Compound; Symmetry; System; Functional; Remark; Substitutional energy [eV]
Ca2CuO2Br2; -; point defect Te_Br in a sheet, 1 of 8 replaced; optB88-vdW; doubtful: it includes the strain energy of another functional's geometry; 2.86
BiSbSeTe2; P1; point defect Sn_Bi (next to 4 Se and 2 Te), 1 of 6 replaced; PET-OMat-S (machine-learned potential); doubtful: it includes the strain energy of another functional's geometry; -0.03
rock salt lead monotelluride; Fm-3m; point defect Bi_Te, 1 of 16 replaced; r2SCAN; doubtful; 1.61
In2GaAlO6; R3; point defect Hg_Ga, 1 of 4 replaced; PBE+D3(BJ); doubtful: it includes the strain energy of another functional's geometry; 5.82
ThOs2Si2; I4/mmm; Co substituting for Os, 1 in 10; r2SCAN; -; 0.25
In3GaO6; R3; F substituting for O (site 2 of 2), 1 in 24; SevenNet-0 (machine-learned potential); -; -0.63
Li2HfMoO6; R3; point defect W_Mo, 1 of 4 replaced; LDA; doubtful: it includes the strain energy of another functional's geometry; -1.12
Pt3SSe5; P3m1; point defect Sb_S, 1 of 4 replaced; PBE; doubtful: it includes the strain energy of another functional's geometry; 0.00
HfSSe; P3m1; Cl substituting for Se, 1 in 9; r2SCAN; doubtful: it includes the strain energy of another functional's geometry; -0.40
hexagonal Laves phase ZrOs2; -; point defect Hf_Zr, 1 of 12 replaced; r2SCAN; -; 0.01
Cs2SeBr6 (cesium hexabromoselenate(IV)); Fm-3m; point defect Sr_Cs, 1 of 8 replaced; PBEsol; doubtful; -0.96
Sn2S3Te; Ima2; point defect Sb_Sn (next to 4 S and 2 Te), 1 of 8 replaced; vdW-DF-cx; doubtful: it includes the strain energy of another functional's geometry; 0.62
In2AlP2Sb; I-4m2; point defect Ge_In, 1 of 10 replaced; vdW-DF-cx; doubtful: it includes the strain energy of another functional's geometry; 0.80
MgTe (magnesium telluride); Cmc21; point defect P_Te, +1.5% biaxial strain in the (10-10) plane, 1/16 doping; vdW-DF-cx; doubtful: it includes the strain energy of another functional's geometry; 2.17
SrCu4As2; R-3m; point defect K_Sr, 1 of 4 replaced; r2SCAN; -; 1.42
CrSiTe3 (chromium silicon tritelluride); -; point defect Ag_Cr in a sheet, 1 of 6 replaced; PBEsol; doubtful; 0.92
Si8C5Ge3; P-4; point defect As_C (site 4 of 4), 1 of 10 replaced; TPSS; doubtful: it includes the strain energy of another functional's geometry; -0.49
ZrMoS4; P-6m2; P substituting for S (next to 3 Zr), under -1.6% of biaxial strain in the (0001) plane, 1 in 16; PBE+D3(BJ); -; 2.49
SnBiSbSe4; -; point defect Ge_Bi in a sheet, 1 of 4 replaced; PBE; doubtful: it includes the strain energy of another functional's geometry; 0.85
WGeSi; I4mm; point defect In_Si, 1 of 9 replaced; LDA; doubtful: it includes the strain energy of another functional's geometry; 1.83
C15 MgZn2; Fd-3m; point defect Sc_Mg, 1 of 8 replaced; revPBE; -; -0.82
β-trisilicon tetranitride; P63/m; point defect O_N (site 2 of 2), 1 of 16 replaced; PBE; doubtful: it includes the strain energy of another functional's geometry; 1.06
trigonal caesium antimony chloride; P321; point defect Pb_Sb, 1 of 4 replaced; MACE-MPA-0 (machine-learned potential); -; -0.09
MnNiGa; P63/mmc; Cu substituting for Mn, 1 in 12; LDA; doubtful: it includes the strain energy of another functional's geometry; -0.05
WMoSTe3; P3m1; point defect Cl_S, 1 of 4 replaced; rev-vdW-DF2; -; 1.21
Al3PAs2; Imm2; Te substituting for As, 1 in 10; PET-MAD-S 1.6 (machine-learned potential); -; 0.35
GaAlN2; P3m1; point defect Sn_Ga (site 2 of 2), 1 of 8 replaced; LAK; doubtful: it includes the strain energy of another functional's geometry; 4.20
cubic aluminium antimonide; -; point defect Sn_Sb, 1 of 16 replaced; PET-OMAD-S (machine-learned potential); -; 1.03
CuCr2Se4; I41/amd; point defect Al_Cu, 1 of 4 replaced; MS2; doubtful: it includes the strain energy of another functional's geometry; -2.06
InGa2PAs2; P3m1; point defect Mg_Ga (next to 1 As and 3 P), 1 of 8 replaced; PW91; doubtful: it includes the strain energy of another functional's geometry; -0.08
Li2ZnGe; F-43m; Cu substituting for Zn, 1 in 8; rev-vdW-DF2; doubtful: it includes the strain energy of another functional's geometry; -0.40
YSc3InN5; R3m; O substituting for N (site 5 of 5), 1 in 20; r2SCAN; -; -2.95